Computed values

| Crystal | Space group | Method | Bare intraband plasma frequency ħω_p [eV] | ħω of the lowest plasmon [eV] | Solar-weighted absorptance of an optically thick sample [%] | T$_{vis}$ of a 10 nm film [%] | Average interband ε₂ between 800 and 2500 nm |
|---|---|---|---|---|---|---|---|
| Sc2Ir | Fd-3m | r2SCAN | 1.40 | 11.91 | 43 | 18 | 40 |